DFT results

According to HSE06 on r2SCAN geometries, an O atom (neighbours Ga at 1.93 Å (which has 4 O), Ga at 1.99 Å (5 O), Zn at 2.11 Å (5 O), In at 2.17 Å (3 O); 3.02 Å from the defect) at an O vacancy holding one H (charge 0; as H on metal; the missing O was bonded to 1 In and 3 Zn; nearest metals In at 1.6 Å, Zn at 2.2 Å, Zn at 2.3 Å, Zn at 3.0 Å and In at 3.2 Å) in amorphous InGaZnO4 (remark: a learned potential made the glass; it may ionize in a larger cell; this form is never the stable one in HSE06) has a s-like net spin within the atom's PAW radius of 0.005 electrons and a l = 1 projected spin population in the atom's PAW augmentation sphere of 0.041 electrons.